Calculated properties

gas-phase silylation reaction Rh(CH2CHCH2)3 + Si2H6 → Rh(CH2CHCH2)2(SiH3) + SiH3CH2CHCH2 by ωB97M-V//ωB97X-D3(BJ) (remark: not checked against measurements) → ΔH_rxn at 298 K -56.8 kJ/mol, ΔGr at 1 bar and 100 °C -68.1 kJ/mol, ΔGr at 1 bar and 200 °C -70.6 kJ/mol, ΔGr at 1 bar and 300 °C -73.0 kJ/mol, ΔGr at 1 bar and 400 °C -75.2 kJ/mol
the gas-phase reaction Sn(CF3)4 → Sn(CF3)3 + CF3 by PBE0-D3(BJ) → bond dissociation enthalpy, ΔH_298 238.9 kJ/mol, ΔS_rxn at 298 K and 1 bar 194 J/(mol K)
additional Ru atom in BPSG containing three B and two P atoms for every 14 Si atoms, averaged over the lowest-energy site in each cell by HSE06 on r2SCAN geometries (remark: not checked against measurements; the glass is a bond-switching model; inside a band) → E(3+/2+) - E_VBM -0.22 eV
pair of neutral Ni and La atoms in vacuum, lowest state found, head-on (180° c.m. scattering), c.m. energies by scalar-relativistic CCSD(T) (remark: not checked against measurements) → classical turning point at 3000 eV 0.4556 angstrom
O vacancy with added H near the amorphous SiO2/amorphous InGaZnO4 interface (model 2), 1.8 Å into the a-SiO2 from interface 2 by HISS (remark: one site in one model; includes a wider rearrangement of the stack; not checked against measurements) → H binding energy at fixed charge state q = +1 (free-atom reference, positive = bound) 4.11 eV, binding energy with respect to atomic H (positive = exothermic binding) at EF = EC of amorphous InGaZnO4 3.45 eV
CH3C(CH3)NCCH2* dissociation into CH3C(CH3)NC* and CH2* on the Ni/Si-terminated NiSi(111) surface by rev-vdW-DF2 (remark: not checked against measurements) → surface reaction energy ΔE, each adsorbate in its own cell -0.20 eV
low quartz (silicon dioxide), substitutional phosphorus on the silicon site, ground-state configuration in each charge state by HSE06 (remark: not checked against measurements) → lowest of the three principal elastic dipole components, charge -1, Fermi level pinned to the VBM (positive = lattice dilation) -4.0 eV, middle principal elastic dipole moment at charge -1, Fermi level at VBM (sign convention: positive expands the crystal) 1.5 eV, maximum principal elastic dipole, charge -1, EF − E_VBM = 0 (positive for expansion) 5.9 eV
gas-phase dissociation BuPO3H2 → CH3CH2CH2CH2P(O)OH + OH, parent molecule: butylphosphonic acid by r2SCAN-D4//ωB97X-D3(BJ) (remark: not checked against measurements) → bond dissociation energy at 0 K 4.85 eV
dissociative ionization of gaseous SiH3O into SiH3 + O⁺ + 2 e⁻ by electron impact, parent molecule: siloxy radical by CCSD(T)//ωB97X-D3(BJ) (remark: not checked against measurements) → thermochemical threshold at 0 K 18.01 eV
2H-WSe2 (P63/mmc), vacancy of Se next to a vacancy of Se, 2H polytype, at the measured lattice, charge 0, atom: W with 4 Se at 2.53 to 2.54 Å and 2 W at 2.80 Å, 2.3 Å from the defect by r2SCAN ΔSCF (remark: such values missed their lab check, which had only other elements) → change in tungsten 4f binding energy from its perfect-crystal value -0.01 eV, initial-state term of ΔEB(W 4f) (defective minus perfect crystal) 0.01 eV, final-state relaxation contribution to the W 4f BE shift from the perfect-lattice value -0.02 eV
clean TiN(100), surface Ti atom (bonded to H and 5 N; 0.1 Å above the adsorbate-free surface's top heavy atom) beside reacted HBr (split into Br (on Ti) and H (on Ti)), adsorbate coverage of 0.86 per nm² by r2SCAN ΔSCF on r2SCAN+rVV10 geometries (remark: its lab check passed, but had no case like this; other products may be lower) → Ti 2p3/2 BE shift from the substrate signal 0.29 eV, initial-state contribution to the Ti 2p3/2 core-level shift relative to the substrate peak 0.21 eV, Ti 2p3/2 final-state shift vs. the substrate line 0.08 eV
one Mo atom on free-standing monolayer 1T-PtSe2 with one Se vacancy in the upper face by r2SCAN+rVV10 (remark: this method missed its lab check; a lower state that displaces an atom of the sheet isn't counted) → binding energy at the global-minimum site with respect to the free atom, positive if bound 4.21 eV, formation energy at the most stable site, referenced to bulk Mo 1.78 eV, energy relative to an adatom on the pristine sheet at its deepest site -2.60 eV
interstitial F in non-crystalline InGaZnO4, site of a twofold-coordinated fluoride anion at charge -1, F–Zn and F–In distances of 2.16 and 2.24 Å respectively, Fermi energy at the conduction band edge, with respect to ½F2 by HISS (remark: a learned potential made the glass; not checked against measurements; one site in one model) → formation energy in charge state -1 -3.67 eV
N on O's site in amorphous In-Ga-Zn oxide (In:Ga:Zn = 5:1:3), at an O site originally bonded to Zn at 2.10 Å, In at 2.10 Å, In at 2.12 Å, In at 2.33 Å, Fermi level at the conduction band minimum, against ½N2 and ½O2 by HSE06 (remark: a learned potential made the glass; not checked against measurements, and a related check on crystals missed; a single hole may be bound too weakly; one site in one model) → formation energy in charge state 0 5.05 eV
aqueous-phase reaction between HF and Sn(OH)3(OIn(OH)2(H2O)) producing InF(OH)2(H2O) and Sn(OH)4, 1 molar in pure water, molecules treated as undissociated, explicit solvent omitted by LC-ωPBE-D3(BJ)/SMD//B3LYP-D4 (remark: checked against only a few measurements; the continuum hydrates HF too weakly) → Gibbs free energy of reaction at 25 °C -44.3 kJ/mol
gas-phase reaction WOF4(NCMe) → WOF4 + MeCN, NCMe: acetonitrile by a collision-limit estimate on ωB97M-V//PBE0-D3(BJ) (remark: not checked against measurements) → upper-bound log10 k(p→∞) at 200 °C, with k in s⁻¹ 8.2, upper-bound log10 k(p→∞) at 300 °C, with k in s⁻¹ 9.6, upper-bound log10 k(p→∞) at 400 °C, with k in s⁻¹ 10.6
*Al(CH3CH(CH2)CH3)3I → *Al(CH3CH(CH2)CH3)3 + *I over θ-CuAl2(001) (Al-terminated) by RPBE//rev-vdW-DF2 (remark: this method puts whole depositions too far uphill) → surface reaction energy ΔE, each adsorbate in its own cell 0.03 eV
3.12 cat.% Y + 3.12 cat.% Sc co-doped tetragonal Hf0.5Zr0.5O2 (P42/nmc) with compensating O vacancies on 1.56% of O sites, zero stress, one Hf15Zr15YScO63 special quasirandom structure (SQS) by HSE06 on r2SCAN+rVV10 geometries (remark: not checked against measurements) → highest occupied energy level vs. that of the polar Pca2_1 polymorph, aligned on the anions -0.11 eV, lowest unoccupied level relative to that of the polar Pca21 phase, aligned at the anions 0.55 eV
wolfram (Im-3m), self-supporting film (orientation (100), thickness 3.01 nm), number of atomic layers N = 19 by RPBE on rescaled r2SCAN geometries (remark: this method missed its lab check on elements' work functions) → WF 3.94 eV
ion-pair production in the gas phase (e + (CF3)2CO → CF3CO⁺ + CF3⁻ + e), parent molecule: hexafluoroacetone by r2SCAN-D4//ωB97X-D3(BJ) (remark: not checked against measurements) → thermochemical threshold at 0 K 10.45 eV
Mg-doped InP (F-43m, 7.3×10²⁰ cm⁻³, 3.7% of In sites substituted), without spin-orbit coupling, r2SCAN+rVV10 cell size and shape kept as before doping, periodically spaced neutral dopants by HSE06 on r2SCAN geometries (remark: not checked against measurements) → ratio of doped to pristine band group velocity at the Fermi level, with supercell folding corrected for 0.97, unfolded spectral weight at the Fermi wave vector kF 98 %, Mg character of the band at the Fermi surface 0.4 %, projected weight of the undoped band on the atom to be replaced, at the Fermi surface 1.0 %
Ge–O bond cleavage in Ge(OH)3-OSi(OH)3 (a cluster model of SiGe oxide) by HF in aqueous solution, 3 added explicit waters, c(etchant) = 1 mol/L, along the associative path by PBE0-D3(BJ)/SMD//B3LYP-D4 (remark: this method missed its lab check; the change with temperature is unreliable) → base-10 logarithm of the per-bond Eyring rate in s⁻¹ at 80 °C and an etchant concentration of 1 mol L⁻¹ 6.9
aqueous reaction Si(NH2)3-NH2 + HF2⁻ (Si–N scission, SiN_x cluster model), 3 added explicit waters, c(etchant) = 1 mol/L, along the associative path by r2SCAN-D4/SMD//B3LYP-D4 (remark: this method missed its lab check; ωB97M-V's Si-N barriers are far below those from measured etch rates) → activation free energy at 25 °C (largest rise from the reactants or any earlier minimum) 25.8 kJ/mol, base-10 logarithm of the per-bond Eyring rate in s⁻¹ at 25 °C and an etchant concentration of 1 mol L⁻¹ 8.3
MeCp adsorbed on Ru(0001) by RPBE//rev-vdW-DF2 (remark: the same calculation in rev-vdW-DF2 missed its lab check) → formation energy with CH4(g) and H2(g) as reference states 6.34 eV